Computed values

Crystal & Symmetry & System & Theory & Remark & Result & measured \\
\hline
TiWCoPt & Pmmm & neutral Pt vacancy, 32-atom cell & N12 & - & DOS within ~0.4 eV of EF 1.016 states/eV per atom & - \\
Ag2CuSiS4 & I-4 & In-for-Si substitution (In_Si), 1 in 4 & hybrid DFT (HSE06) & - & DOS within ~0.4 eV of EF 0.508 states/eV per atom & - \\
SrZnSb2 & P4/nmm & K substituting for Sr, 1 in 8 & r2SCAN+SOC & doubtful: it includes the strain energy of another functional's geometry & substitution energy E_sub 1.42 eV & - \\
CuAuInAlTe4 & I-4 & - & Hartree-Fock & - & Cu2InAlTe4–Au2InAlTe4 mixing energy (I-42m endmembers as reference) -1.967 meV per atom & - \\
Pt2Al3 & P-3m1 & As substituting for Pt, 1 in 18 & DFT (PBEsol) & - & substitution energy E_sub 3.31 eV & - \\
LuGaC & P21/m & - & DFT (r2SCAN) & doubtful: two programs disagree under PBEsol & lattice constant a 3.367 Å; lattice parameter c 5.726 Å; avg. NN distance rNN 2.175 Å; average distance from Ga to its 2 nearest neighbors 2.087 Å & - \\
Ni4ZnO8 & R-3m & Ir substituting for Ni (site 1 of 2), 1 in 8 & DFT (PBEsol) & not the ground state & total magnetization of the cell 2.947 μB; largest local magnetic moment (spin contribution) 1.396 μB & - \\
Mg3N2 (magnesium nitride) & R-3c & (11-20)-oriented surface, 10.8 Å film & sX-LDA & - & CBM depth below vacuum 2.38 eV & - \\
MgCd3SeTe3(11-20) & P3m1 & 9.0 Å film & hybrid DFT (HSE06) & - & CBM depth below vacuum 3.60 eV & - \\
HfNi7As2 & I4/mmm & (100) surface, 7.4 Å film & DFT (LDA) & - & DOS within ~0.2 eV of EF 0.781 states/eV per atom & - \\
PtTe2 & C2/m & sheet, 2 layers & DFT (LDA) & - & cleaving energy 0.44 J m⁻² & - \\
FeNi3B2 & Fmm2 & - & PET-OMat-S (machine-learned potential) & - & volume per atom 8.8 Å3/atom & - \\
W2Mo3S2Se8 & Cm & - & PET-MAD-S 1.6+D3(BJ) (machine-learned potential) & without LO-TO splitting & highest optical phonon frequency at Γ 395 cm-1 & - \\
chalcopyrite zinc germanium phosphide & - & - & hybrid DFT (HSE06) & - & computed largest Eg near the Fermi energy 1.932 eV; computed energy of the lowest unoccupied state relative to the highest occupied state 1.932 eV & band gap 2.2 eV (chalcopyrite, 298 K) \\
HfTaSSe3 & Pm & free-standing 2D crystal, 1 layer & TM & doubtful: it includes the strain energy of another functional's geometry & E_f -1.11 eV atom⁻¹ & - \\
W3P2N & R32 & - & DFT (r2SCAN) & - & polycrystalline longitudinal sound velocity 5.690 km s⁻¹; polycrystalline transverse sound velocity 2.885 km s⁻¹; elastic Debye temperature θD 408.0 K & - \\